Calculated properties

Calculations on an S atom (in C2H5S; bonded to C, and to Al of the surface) of reacted EtSH (split into C2H5S (on Al) and H (on O)) on bare amorphous Al2O3 (coverage 0.90 per nm²) with r²SCAN+rVV10 (remark: one small patch, and a learned potential made the glass; other products may be lower) yield a sulfur–carbon bond length of 1.84 angstrom, a d(S–Al_surf) of 2.20 angstrom and a height h above the top non-H atom of the adsorbate-free slab of 2.0 angstrom.